First-principles data

Na<sub>2</sub>BaThF<sub>8</sub> [C2] | r2SCAN | m<sub>h</sub>* along b 10 m₀ | hole effective mass at 18° from the c axis 13 m₀ | effective mass of holes at 18° to the bc-plane normal 29 m₀
Ba<sub>2</sub>DyWO<sub>6</sub> [C2/m] | r2SCAN+U | out-of-plane hole effective mass (⊥ ab) 2.8 m₀ | m<sub>h</sub>* along b 3.2 m₀ | m<sub>h</sub>* (∥ a) 47 m₀
Na2ZnSi3O8 [P21] | r2SCAN | m<sub>h</sub>* along b 1.8 m₀ | hole effective mass at 19° from the c axis 26 m₀
VSe<sub>4</sub> [C2/c] | r2SCAN+rVV10 | hole effective mass at 9° from the c axis 1.8 m₀ | effective mass of holes at 9° to the bc-plane normal 2.4 m₀ | m<sub>h</sub>* along b 13 m₀
Tl2BaTe2 [R-3m] | r2SCAN+rVV10 | valence-band hole effective mass within the ab plane 0.29 m₀ | m*<sub>h</sub>,∥c 0.64 m₀
CsNiH<sub>3</sub> [P6<sub>3</sub>/mmc] | r2SCAN | valence-band hole effective mass within the ab plane 4.0 m₀ | m*<sub>h</sub>,∥c 0.72 m₀
Fr<sub>3</sub>RbTe<sub>2</sub> [P-4m2] | r2SCAN+rVV10 | valence-band hole effective mass within the ab plane 3.1 m₀ | m*<sub>h</sub>,∥c 1.4 m₀
Ba<sub>3</sub>Sr<sub>5</sub>MnTi<sub>7</sub>O<sub>24</sub> [Cm] | r2SCAN+U | m<sub>h</sub>* along b 1.7 m₀ | m<sub>h</sub>* (∥ a) 1.7 m₀ | m*<sub>h</sub>,∥c 3.2 m₀